DFT results

r2SCAN meta-GGA gives a (110) slab of ordered W0.5Mo0.5Ge2 in P4/mmm (9.3 Å slab) a surface energy of 1.82 J/m2. PET-OMat-S (machine-learned potential) predicts that a (100) slab of VNiSi (vanadium nickel silicide) in Pnma (5.9 Å slab) has a surface energy of 2.77 J/m2. HSE06 hybrid DFT predicts that the (001) surface of Li2GeF6 in P42/mnm (8.8 Å film) has a surface energy of 0.27 J/m2. DFT (PBEsol) predicts that a (110) slab of Mg-Hf-Ni-Zn compound MgHfNiZn in F-43m (8.9 Å slab) has a surface energy of 1.65 J/m2. HISS gives a (010) slab of TiV2C2 (titanium vanadium carbide) in Immm (8.0 Å slab) (remark: doubtful: it includes the strain energy of another functional's geometry) a surface energy of 2.54 J/m2. HSE06 hybrid DFT predicts that a (100) slab of Hf-Ti-In compound Hf2Ti4In3 in C2/m (6.9 Å slab) (remark: doubtful: it includes the strain energy of another functional's geometry) has a surface energy of 1.73 J/m2. r²SCAN+rVV10 gives a (100) slab of Co-Pt-Ni compound Co2Pt2Ni5 in C2/m (10.2 Å slab) (remark: doubtful: it includes the strain energy of another functional's geometry) a surface energy of 2.90 J/m2. HSE06 hybrid DFT predicts that the (110) surface of ScZr2Zn3 in P4/mmm (9.3 Å film) (remark: doubtful: it includes the strain energy of another functional's geometry) has a surface energy of 1.71 J/m2. HSE06 hybrid DFT predicts that a (0001) slab of MgNiO3 (magnesium nickel oxide) in R-3 (9.0 Å slab) has a surface energy of 0.81 J/m2. DFT-LDA predicts that a (100) slab of Y2MnAsO8 in I-4m2 (10.6 Å slab) (remark: doubtful: it includes the strain energy of another functional's geometry) has a surface energy of 0.75 J/m2. SevenNet-0 (machine-learned potential) predicts that the (11-20) surface of VCo2NiSi5 in P3m1 (7.5 Å film) has a surface energy of 1.42 J/m2. DFT (PBEsol) predicts that a (11-20) slab of B3P2As in P3m1 (8.1 Å slab) has a surface energy of 1.96 J/m2. vdW-DF2 predicts that a (11-20) slab of Ir-Rh compound Ir7Rh2 in P-31m (4.7 Å slab) (remark: doubtful: it includes the strain energy of another functional's geometry) has a surface energy of 2.15 J/m2. DFT-LDA predicts that the (110) surface of Lu2Zr2O7 in C2/m (10.9 Å film) (remark: doubtful: it includes the strain energy of another functional's geometry) has a surface energy of 1.42 J/m2. EAM (force field) predicts that a (11-20) slab of Co-Ni-Cu compound Co3NiCu2 in P-6m2 (7.4 Å slab) has a surface energy of 2.02 J/m2. r2SCAN meta-GGA predicts that a (001) slab of Au-Ag-In compound Au3Ag2In2 in C2/m (13.2 Å slab) (remark: doubtful: it includes the strain energy of another functional's geometry) has a surface energy of 0.77 J/m2. HSE06 hybrid DFT predicts that a (001) slab of pentamagnesium digallide in C2/c (9.1 Å slab) (remark: doubtful: it includes the strain energy of another functional's geometry) has a surface energy of 0.74 J/m2. DFT (PBEsol) gives the (100) surface of In5PAs4 in I4/mmm (4.0 Å film) a surface energy of 0.52 J/m2. vdW-DF3-opt2 gives the (100) surface of SrAu2Ag2 in I4/mmm (6.2 Å film) (remark: doubtful: it includes the strain energy of another functional's geometry) a surface energy of 0.98 J/m2. r²SCAN+SOC predicts that a (100) slab of Mg-Pd compound MgPd8 in I4/mmm (8.2 Å slab) has a surface energy of 1.83 J/m2. vdW-DF-cx gives a (010) slab of La3Pt4Ge2 (lanthanum platinum germanide) in C2/m (8.6 Å slab) (remark: doubtful: it includes the strain energy of another functional's geometry) a surface energy of 1.48 J/m2. MACE-MPA-0 (machine-learned potential) predicts that a (010) slab of Y-Ni-Sn compound Y2Ni2Sn in Immm (5.6 Å slab) has a surface energy of 1.14 J/m2. HSE12 predicts that a (100) slab of Y3Sc2InN6 (yttrium scandium indium nitride) in C2/m (15.0 Å slab) (remark: doubtful: it includes the strain energy of another functional's geometry) has a surface energy of 2.61 J/m2. PET-OMAD-S (machine-learned potential) gives a (100) slab of Ti-Nb-Ga compound Ti4NbGa3 in I4/mmm (6.5 Å slab) a surface energy of 1.82 J/m2. PBEsol+SOC gives the (110) surface of Ti3Fe4Ga in P4/mmm (4.1 Å film) (remark: doubtful) a surface energy of 2.30 J/m2. MACE-MPA-0 (machine-learned potential) gives the (0001) surface of Hg in P63/mmc (13.3 Å film) a surface energy of 0.07 J/m2. r²SCAN+rVV10+SOC predicts that a (010) slab of Pb2CdSe2Te in Immm (6.1 Å slab) (remark: doubtful: it includes the strain energy of another functional's geometry) has a surface energy of 0.27 J/m2. r²SCAN+rVV10 predicts that the (110) surface of K3Sb2 in C2/c (12.9 Å film) has a surface energy of 0.30 J/m2. r2SCAN meta-GGA predicts that the (100) surface of K2CN2 in C2/m (10.9 Å film) has a surface energy of 0.54 J/m2. HSEsol gives the (10-10) surface of Ti6CuGa2 in P-62m (18.8 Å film) (remark: doubtful: it includes the strain energy of another functional's geometry) a surface energy of 2.40 J/m2. DFT-LDA predicts that a (11-20) slab of Zr-Ni-Zn-Al compound Zr2Ni4ZnAl in P-3m1 (10.1 Å slab) (remark: doubtful: it includes the strain energy of another functional's geometry) has a surface energy of 2.26 J/m2. DFT (PBEsol) predicts that a (110) slab of Ta-Pd compound TaPd in P4/mmm (3.9 Å slab) has a surface energy of 2.54 J/m2.